compound; space group; system; theory; remark; result; lab value
Li2BaSrBi2; #187; -; HSE; -; calculated lowest direct bandgap 1.16 eV; -
Cs2CuScCl6; #225; -; r2SCAN+rVV10; -; calculated band gap Eg 2.08 eV; -
LiYCSe; P21/c; -; r2SCAN+rVV10; -; formation energy per atom -1.22 eV/atom; -
Na2InAlS4; #82; -; r2SCAN+rVV10; without LO-TO splitting; highest optical phonon frequency at Γ 451 cm^-1; -
CaAu2; #74; -; r2SCAN+rVV10, for the best-conducting or the mean polarisation; -; lowest plasmon energy (best-conducting or mean polarization) 8.24 eV; -
OsSe2; #58; temperature: 300; Boltzmann equation in r2SCAN; -; average κL at 300 K (BTE, r2SCAN) 29.30 W/(m K); -
spinel ZnIn2S4; -; -; r²SCAN; -; ε_inf 6.51; ZnIn2S4 (layered): electronic permittivity 6 (in the basal plane, 300 K, infrared)
BaTe2I; #63; -; a learned potential, on a structure that the potential relaxed and DFT didn't; -; "V_MLIP (MLIP-relaxed geometry, not DFT-relaxed) 35.70 Å³/atom; E_f (MLIP energy and geometry, not DFT-relaxed) -1.279 eV/atom; machine-learned force field energy above the hull of competing phases (MLFF-optimised geometry, not optimised by DFT) 51 meV atom⁻¹"; -
In3PO4; #1; -; r²SCAN; -; formation energy per atom -1.59 eV/atom; -
AgScS2; Fd-3m; -; an optimally tuned hybrid (PBE-based, with a spin-orbit correction); -; calculated difference between the minimum direct gap and the fundamental gap with the optimally tuned hybrid functional 0.38 eV; -
matlockite-type PbIF; -; -; G0W0@r2SCAN (with r2SCAN's spin-orbit coupling added); -; "calculated G0W0+SOC direct band gap 3.04 eV; calculated G₀W₀+SOC gap difference Eg(direct) − Eg(fundamental) 0.00 eV"; -
Na2Ba3Te2F4; #139; -; the Wannier-Mott model (on r2SCAN's masses and permittivity); -; "exciton binding energy in the hydrogenic Wannier model 0.340 eV; Wannier-Mott exciton radius 5.7 Å"; -
CsSrBiO3; P63mc; -; DD-r2SCANH with spin-orbit coupling; -; Eg^dir − Eg (DD-r2SCANH) 0.05 eV; -
SnSiP; #164; -; optB86b-vdW; -; formation energy per atom -0.06 eV/atom; -
Cs2SiTe4; #12; -; r2SCAN+rVV10; -; "pressure coefficient of the mean refractive index 98.70 10⁻³ per GPa; max. AOFM for longitudinal acoustic waves 358.98 10⁻¹⁵ s³/kg; maximum Brillouin figure of merit n⁷p²/(ρv) 4853.1 10⁻⁹ m² s/kg"; -
Zn2GeSiAs4; #82; -; r2SCAN+rVV10; -; heavier-carrier mean m* 0.35 m0; -